Calculations on a pair made of substitutional magnesium on the silicon site and a hydrogen interstitial defect in β-silicon nitride (charge 0, spin 1/2, about Cs symmetry, nucleus: N with 2 Si at 1.73 to 1.74 Å and 1 Mg at 1.94 Å, with the most spin) with HSE06 yield a ¹⁴N isotropic hyperfine coupling constant of 22.9 MHz, an axial part b of the ¹⁴N hyperfine interaction (A∥ = a_iso + 2b) of 35.2 MHz, a ¹⁴N NQCC of 4.87 MHz, an asymmetry of the EFG tensor of 0.73, a Voronoi spin population of the atom of 0.720 electrons and a s-orbital spin population in the atom's PAW sphere of 0.017 electrons.
Calculations on a pair made of a nitrogen-on-oxygen antisite defect and an oxygen-site vacancy in sinoite (disilicon dinitride oxide) (charge 0, spin 1/2, about Cs symmetry, nucleus: N with 3 Si at 1.72 to 1.75 Å, 2.62 Å from the atom with the most spin, mean of 2 alike) with HSE06 yield a ¹⁴N isotropic hyperfine coupling constant of 8.89 MHz, an axial part b of the ¹⁴N hyperfine interaction (A∥ = a_iso + 2b) of 3.20 MHz, a ¹⁴N NQCC of -1.95 MHz, an asymmetry of the EFG tensor of 0.33, a Voronoi spin population of the atom of 0.056 electrons and a s-orbital spin population in the atom's PAW sphere of 0.004 electrons.
Calculations on a pair made of substitutional aluminum on the gallium site and a gallium-site vacancy in gallium(III) nitride (charge -1, spin 1, about C1 symmetry, nucleus: N with 3 Ga at 1.86 to 1.87 Å, 3.47 Å from the atom with the most spin) with r2SCAN on HSE06 geometries (remark: in a test radical the isotropic part was over 25% off the all-electron value) yield a ¹⁴N isotropic hyperfine coupling constant of 6.46 MHz and an axial part b of the ¹⁴N hyperfine interaction (A∥ = a_iso + 2b) of 2.83 MHz.
With r2SCAN on HSE06 geometries, we obtain for a nitrogen-site vacancy in h-boron nitride (at the measured lattice, charge 0, spin 1/2, about Cs symmetry, nucleus: N with 3 B at 1.43 to 1.46 Å, 3.78 Å from the atom with the most spin, mean of 2 alike) (remark: in a test radical the isotropic part was over 25% off the all-electron value) a ¹⁴N isotropic hyperfine coupling constant of 4.06 MHz and an axial part b of the ¹⁴N hyperfine interaction (A∥ = a_iso + 2b) of 0.88 MHz.
With PBEsol on HSE06 geometries, we obtain for interstitial C in wurtzite AlN in P63mc (charge +1, spin 1/2, about Cs symmetry, nucleus: N with 4 Al at 1.85 to 1.91 Å, 3.68 Å from the atom with the most spin, mean of 2 alike) a ¹⁴N isotropic hyperfine coupling constant of 4.52 MHz, an axial part b of the ¹⁴N hyperfine interaction (A∥ = a_iso + 2b) of 0.85 MHz, a ¹⁴N NQCC of -0.34 MHz and a Voronoi spin population of the atom of 0.015 electrons.